[PBEsol] CGe₃Si₄ (space group P4̄3m), neutral germanium-on-carbon antisite defect, supercell size: 64 atoms: mean outward displacement of first-shell atoms from the defect site = 0.393 Å, largest host-atom relaxation distance = 0.393 Å
[PBE] RuCo5Al6 (space group P4/mmm), neutral Al-on-Co antisite (site 2 of 3), 24-atom cell: mean outward displacement of first-shell atoms from the defect site = 0.115 Å, largest host-atom relaxation distance = 0.116 Å
[PBE] ordered Ga₀.₅Al₀.₅N (space group P3m1), neutral nitrogen vacancy defect (next to 3 Al and 1 Ga), supercell size: 36 atoms: mean outward displacement of first-shell atoms from the defect site = -0.014 Å, largest host-atom relaxation distance = 0.071 Å
[PBEsol] N₆Nb₃Ta₂Zr (space group Cm), neutral nitrogen vacancy defect (next to 5 Nb and 1 Zr), supercell size: 36 atoms: mean outward displacement of first-shell atoms from the defect site = 0.002 Å, largest host-atom relaxation distance = 0.050 Å